First-principles data

Task: estimate the r²SCAN result for the (211) surface of spinel Sn3N4 (Fd-3m) (ending in half a plane of Sn2N4 over N).
Answer: specific surface energy 1.68 J m-2

Task: estimate the r²SCAN result for the (10-10) facet of AlY4N3 (#194) (top layer Y2AlN2, then Y4N2).
Answer: specific surface energy 1.65 J m-2

Task: estimate the r²SCAN result for the (01-12) facet of ordered Mg0.5Cd0.5O (#166) (top layer O, then MgCd).
Answer: specific surface energy 1.91 J m-2

Q: What does r²SCAN give for the (100) facet of Cr2Yb2C3 (#12) (top layer C, then Cr)?
A: The specific surface energy is 1.73 J m-2.

Task: estimate the r²SCAN result for the (001) facet of In2AuEu (#63) (top layer In, then EuAu).
Answer: specific surface energy 0.93 J m-2

Task: estimate the r²SCAN result for the (2-1-11) facet of Ti6O (#162) (top layer 3 Ti, then O).
Answer: specific surface energy 2.04 J m-2

Task: estimate the r2SCAN+rVV10 result for the (001) surface of AlCl3 (C2/m) (ending in 3 Cl over 2 Al).
Answer: specific surface energy 0.11 J m-2

Q: What does r²SCAN give for the (100) surface of Y3C4 (P4/mnc) (ending in Y (out of Y3C3) over Y2C (out of Y3C3), YC2 (out of Y3C3), 2 C, Y2C3 (out of Y3C3) and Y3C4)?
A: The specific surface energy is 1.35 J m-2.

Q: What does r²SCAN give for the (10-10) facet of Sm3NaSiS7 (#173) (top layer a half layer of Na, then S)?
A: The specific surface energy is 0.65 J m-2.

Task: estimate the r²SCAN result for the (102) facet of In3Gd5O (#140) (top layer Gd, then In).
Answer: specific surface energy 1.00 J m-2

Task: estimate the r²SCAN result for the (11-20) facet of BaGeF6 (#148) (top layer F, then F and F).
Answer: specific surface energy 0.31 J m-2

Q: What does r²SCAN give for the (11-1) facet of W3La2O12 (#15) (top layer a half layer of O, then O, O, WO, a half layer of O and La)?
A: The specific surface energy is 0.53 J m-2.